vdW-DF2 run on Sn6GeSi3 (R3m, #160), neutral Sn-site vacancy (site 1 of 6), 30-atom cell, chemical potentials of the pure elements (remark: doubtful: it includes the strain energy of another functional's geometry) finished: formation energy = 1.72 eV
DFT (PBEsol) run on Au3Ti2 (P4/nmm, #129) finished: net magnetization = 0.06 μB/atom
BEEF-vdW run on Cr3Si-type PtTi3, Mo atom occupying a Pt lattice site, 1-in-8 replacement (remark: doubtful: it includes the strain energy of another functional's geometry) finished: substitution energy E_sub = 2.65 eV
r2SCAN+SOC run on Al4GaAsSb4 (R3m, #160), Te atom occupying a Sb lattice site (site 3 of 4), 1-in-28 replacement (remark: doubtful: it includes the strain energy of another functional's geometry) finished: substitution energy E_sub = -0.02 eV
DFT (LDA) run on W3Se5S (Cm, #8) (remark: doubtful) finished: electron band mass = 0.67 m₀
r2SCAN+D3(BJ)+SOC run on InZnLaMg (F-43m, #216), Hg atom occupying a Zn lattice site, 1-in-8 replacement finished: substitution energy E_sub = -0.61 eV
DFT (LDA) run on Ni2Co (Immm, #71), (001) surface plane, film thickness 14.7 Å finished: electron work function = 5.02 eV
sX-LDA run on Ga2SbBi (P-4m2, #115), neutral Bi-site vacancy, 32-atom host supercell finished: largest atomic spin magnetic moment = 0.046 μ_B
r2SCAN+D3(BJ) run on PNF2 (Cmc2_1, #36), Mo atom occupying a P lattice site, 1-in-8 replacement (remark: doubtful) finished: largest atomic spin magnetic moment = 0.535 μ_B
HSE06+D3(BJ) run on MoWTi2S8 (Imm2, #44) (remark: doubtful: the average over energy may be far from the value at the Fermi level itself, and can even change the other way) finished: average DOS within approximately ±0.4 eV of the Fermi level = 0.173 states/eV per atom
WC run on orthorhombic cadmium orthostannate (remark: doubtful: it includes the strain energy of another functional's geometry) finished: formation energy from the elements = -1.39 eV per atom
DFT (r2SCAN) run on AuSr2Ge3 (Fmmm, #69), Pb atom occupying a Ge lattice site (site 2 of 2), 1-in-12 replacement finished: average DOS within approximately ±0.4 eV of the Fermi level = 0.233 states/eV per atom
SevenNet-l3i5 (machine-learned potential) run on V6CuP (P3) (remark: doubtful: it includes the strain energy of another functional's geometry) finished: formation energy from the elements = -0.30 eV per atom
DFT (PBEsol) run on ZrAg4 (Immm), (001) surface, 7.3 Å film finished: calculated bandgap energy = 0.00 eV
DFT (r2SCAN) run on Y5PdCu4 (P4/mmm), (101) surface, 10.1 Å film finished: average DOS within approximately ±0.2 eV of the Fermi level = 0.656 states/eV per atom
MACE-MPA-0+D3(BJ) (machine-learned potential) run on Bi2ScNaO6 (R3, #146), neutral Sc-on-Bi antisite (site 2 of 2), 30-atom cell, chemical potentials of the pure elements finished: formation energy = -5.33 eV